{"compound": "single Sn adatom on bare C54-TiSi2(001)", "system": "adsorption only, no surface reaction", "method": "RPBE", "remark": "the same calculation in r2SCAN+rVV10 missed its lab check; the thin slab distorts; the surface is metastable, as it has a lower form", "energy gain on adsorption of an isolated atom, E(slab) + E(free atom) − E(adatom/slab) [eV]": 3.32}
{"compound": "single Au adatom on Si(111) passivated by one CH₃ per top-layer Si atom", "system": "adsorption only, no surface reaction", "method": "PBEsol", "remark": "the same calculation in r2SCAN+rVV10 missed its lab check; may include a change of the surface itself; an atom lies within the surface; the intact adatom is only metastable", "energy gain on adsorption of an isolated atom, E(slab) + E(free atom) − E(adatom/slab) [eV]": 1.22}